Crystal  Symmetry  System  Functional  Remark  Formation enthalpy [eV]
Ni4YMg  F-43m  neutral nickel-on-yttrium antisite defect, relative to the pure elements, supercell of 24 atoms  r2SCAN+rVV10  -  2.75
AuPt2Sc3  P4/mmm  neutral vacancy on the platinum sublattice, relative to the pure elements, supercell of 24 atoms  r2SCAN+SOC  -  2.52
Pt3TaCa2Ge4  P-4m2  neutral vacancy on the platinum sublattice (5-fold site), relative to the pure elements, supercell of 30 atoms  r2SCAN-L  doubtful: it includes the strain energy of another functional's geometry  1.43
NiMg11Sr  P-1  neutral nitrogen interstitial, relative to the pure elements, supercell of 26 atoms  LDA  doubtful: it includes the strain energy of another functional's geometry  -1.70